{"formula": "ferroelectric orthorhombic hafnia", "case": "Ta_Hf, total magnetic moment 1 μB for q = 0 and 2 μB for q = -1", "xc": "r2SCAN", "remark": "such values missed their lab check", "relaxation energy (charge 0, from the geometry of charge -1) [eV]": 0.79, "Huang Rhys factor (charge 0, from the geometry of charge -1)": 15, "effective phonon energy (charge 0, along the 0/-1 configuration coordinate) [meV]": 44, "relaxation energy (charge -1, from the geometry of charge 0) [eV]": 0.67, "Huang Rhys factor (charge -1, from the geometry of charge 0)": 13, "effective phonon energy (charge -1, along the 0/-1 configuration coordinate) [meV]": 41}
{"formula": "polar orthorhombic (Pca2_1) Hf0.5Zr0.5O2, La on 6.25% of cation sites, Al on 6.25% of cation sites, compensating O vacancies on 3.12% of O sites", "case": "fully relaxed, single Hf14Zr14La2Al2O62 SQS", "xc": "r2SCAN+rVV10", "remark": "the polar phase is strongly distorted", "effective coordination number of Al": 4.8, "mean bond length of Al [Å]": 1.887, "effective coordination number of O": 3.1, "mean bond length of O [Å]": 2.114}
{"formula": "gallium nitride", "case": "S_N-H_i pair, charge 0, atom: S with 4 Ga at 2.24 to 2.35 Å, part of the defect", "xc": "HSE06 ΔSCF on r2SCAN geometries", "remark": "such values missed their lab check, which had only other elements", "core-level S 2p binding-energy shift (relative to S on N's site at charge +1) [eV]": -0.57}
{"formula": "amorphous InGaZnO4", "case": "O atom (bonded to 1 In and 2 Ga; 2.99 Å from the defect) at an O vacancy (charge +2; the missing O was bonded to 1 Ga and 3 Zn; nearest metals Zn at 2.1 Å, Zn at 2.6 Å, Zn at 2.7 Å, Ga at 2.9 Å and In at 3.5 Å)", "xc": "r2SCAN", "remark": "such values missed their lab check; a learned potential made the glass", "quadrupole coupling C_Q of ¹⁷O [MHz]": 5.80, "field-gradient asymmetry η": 0.67}
{"formula": "gaseous bis(tert-butylamino)silane (SiH2(NHtBu)2)", "case": "Si atom (bonded to 2 H and 2 N), one molecule in free space", "xc": "HSE06 ΔSCF on r2SCAN+rVV10 geometries", "core-level Si 2p3/2 binding energy (from the vacuum level, calibrated to one measured line) [eV]": 106.31, "core-level Si 2p3/2 binding-energy shift (relative to Si bonded to 4 H in gaseous SiH4) [eV]": -0.79}
{"formula": "dissociation of adsorbed NH3 into adsorbed NH2 and H on Mo(110) with 1.7 preadsorbed ethylbenzene molecules per nm²", "case": "1.75 nm² cell, PhEt: ethylbenzene", "xc": "harmonic transition-state theory on r2SCAN+rVV10//rev-vdW-DF2", "remark": "the same calculation in rev-vdW-DF2 missed its lab check on clean surfaces' barriers; the search may have missed a lower arrangement of the layer", "log10 of the forward rate constant in s⁻¹ (200 °C)": 6.7, "log10 of the forward rate constant in s⁻¹ (300 °C)": 7.7, "log10 of the forward rate constant in s⁻¹ (400 °C)": 8.4, "log10 of the backward rate constant in s⁻¹ (300 °C, per site at unit coverages)": -1.9}
{"formula": "polar orthorhombic (Pca2_1) Hf0.5Zr0.5O2, Al on 12.5% of cation sites, Si on 6.25% of cation sites, compensating O vacancies on 3.12% of O sites", "case": "zero stress, single Hf13Zr13Al4Si2O62 SQS, single domain, axis 1 ∥ long axis, axis 3 ∥ P (fluorite reference)", "xc": "HSE06", "remark": "not checked against measurements; the polar phase is strongly distorted; functionals disagree widely", "piezoelectric constant e33 [C/m²]": -1.18}
{"formula": "reaction chd* → cyclo[CH2CHCHCHCHCH]* + H* on Al-terminated Al3Ti(110)", "case": "chd: 1,3-cyclohexadiene", "xc": "r2SCAN+rVV10//rev-vdW-DF2", "remark": "not checked against measurements", "reaction energy (each species adsorbed separately) [eV]": 0.10}
{"formula": "CuAu-ordered GaAlAs2", "sg": "P-4m2, No. 115", "case": "Mg_Ga, chemically ordered alloy, growth conditions giving the lowest formation energy, Δμ(Mg) = -1.28 eV, Δμ(Ga) = -0.85 eV with respect to elemental Mg and Ga", "xc": "r2SCAN with HSE06 band edges + a hydrogenic model with r2SCAN's band mass", "remark": "not checked against measurements", "formation energy with Fermi level at valence band top (charge 0) [eV]": 1.19}
{"formula": "gas-phase dissociative electron attachment e⁻ + SnEtCl3 → SnCl3⁻ + C2H5", "xc": "B2GP-PLYP-D3(BJ)//ωB97X-D3(BJ)", "remark": "not checked against measurements", "thermochemical threshold energy at 0 K [eV]": -1.37}
{"formula": "the (10-19)[1-210] symmetric tilt grain boundary in hcp Ru", "xc": "PBEsol", "remark": "the same calculation in r2SCAN missed its lab check", "grain boundary energy [J/m²]": 1.923}
{"formula": "bare Ge(001)-2×1 surface", "case": "reaction SiH2Cl2(g) → SiHCl2* + H* (dissociative adsorption) at the two atoms of one dimer (bare Ge and bare Ge), lateral cell area of 2.56 nm²", "xc": "transition-state theory on rev-vdW-DF2//r2SCAN+rVV10", "remark": "r2SCAN+rVV10 missed its lab check on barriers", "log10 of the rate of crossing the barrier in s⁻¹ (from the gas at 1 Torr, per free site, 300 °C)": -1.0, "log10 of the rate of crossing the barrier in s⁻¹ (from the gas at 1 Torr, per free site, 400 °C)": -0.7, "log10 of the rate of crossing the barrier in s⁻¹ (from the gas at 1 Torr, per free site, 500 °C)": -0.4, "log10 of the rate constant of crossing the barrier in s⁻¹ (from the adsorbed state, 300 °C)": 6.6, "log10 of the rate constant of crossing the barrier in s⁻¹ (from the adsorbed state, 400 °C)": 7.3, "log10 of the rate constant of crossing the barrier in s⁻¹ (from the adsorbed state, 500 °C)": 7.9}
{"formula": "amorphous mixed oxide of indium, gallium and zinc in the atomic proportions 1:1:2", "case": "O atom (neighbours Ga at 1.86 Å (which has 4 O), Zn at 2.04 Å (4 O), In at 2.13 Å (4 O), In at 2.46 Å (6 O); 2.4 Å from the defect) at an O vacancy holding one H (charge +1; as H on metal; the missing O was bonded to 1 In, 1 Ga and 2 Zn; nearest metals Zn at 2.0 Å, Zn at 2.0 Å, In at 2.2 Å, Ga at 2.5 Å and Zn at 3.4 Å)", "xc": "HSE06 ΔSCF on r2SCAN geometries", "remark": "not checked against measurements; a learned potential made the glass; without the cell's charged background, about 0.2 eV higher per unit of positive charge", "core-level O 1s binding-energy shift (relative to its element's mean in the defect-free film) [eV]": 0.59}
{"formula": "gaseous Co(allyl)(CO)2", "case": "name: (allyl)dicarbonylcobalt", "xc": "ωB97X-D3(BJ)", "Hirshfeld charge on the Co atom [e]": -0.01, "Hirshfeld charge on the allyl ligand [e]": 0.04, "Hirshfeld charge on each carbonyl ligand [e]": -0.01}
{"formula": "gas-phase reaction Al(N(CH3)2)2(EtCp) → AlH(N(CH3)2)(EtCp) + CH3NCH2", "xc": "r2SCAN-D4//PBE0-D3(BJ)", "remark": "the same calculation in ωB97M-V missed its lab check on main-group barriers", "activation enthalpy at 298 K (one step) [kJ/mol]": 161.2}
{"formula": "gas-phase reaction BH2(NEt2) → BH3 + EtN=CHMe", "xc": "ωB97M-V//PBE0-D3(BJ)", "remark": "not checked against measurements", "reaction enthalpy at 298 K [kJ/mol]": 236.6, "Gibbs energy of reaction at 298 K and 1 bar [kJ/mol]": 188, "Gibbs energy of reaction at 500 K and 1 bar [kJ/mol]": 153, "Gibbs energy of reaction at 700 K and 1 bar [kJ/mol]": 119}